{"formula": "RuCo4Si10", "sg": "Immm", "xc": "DFT-PBE", "calculated E_g [eV]": 0.0}
{"formula": "2H-MoTe2", "sg": "P63/mmc", "xc": "HSE06@PBE", "calculated E_g [eV]": 1.1, "experimental value": "band gap 1.0 eV (2H, bulk, indirect)"}
{"formula": "K3Li3PAs", "sg": "R3m", "xc": "GW (G₀W₀@PBE)", "calculated E_g [eV]": 1.8}
{"formula": "NbTi3O8", "sg": "C2/m", "case": "+1.2% biaxial strain in the (100) plane", "xc": "DFT-PBEsol", "calculated E_g [eV]": 0.0}
{"formula": "Ag2SeTe", "sg": "R-3m", "xc": "PBE+D3", "calculated E_g [eV]": 0.0}
{"formula": "BaPbRu2O6", "sg": "Imm2", "xc": "AM05", "calculated E_g [eV]": 0.0}
{"formula": "LaBiSc2O6", "sg": "P-3m1", "xc": "PBEsol0", "calculated E_g [eV]": 3.1}
{"formula": "MgCdZn2O4", "sg": "R3m", "xc": "r2SCAN+rVV10", "calculated E_g [eV]": 0.8}
{"formula": "BaAl2PbO6", "sg": "R32", "xc": "PBEsol+D3(BJ)", "calculated E_g [eV]": 0.0}
{"formula": "ScYN2", "sg": "I41/amd", "xc": "mBJ", "calculated E_g [eV]": 1.0}
{"formula": "GeZnO2", "sg": "P3m1", "xc": "DFT-HSE06", "calculated E_g [eV]": 1.6}
{"formula": "Cd3Hg3Be5ZnS12", "sg": "P31m", "xc": "DFT-r2SCAN", "calculated E_g [eV]": 1.2}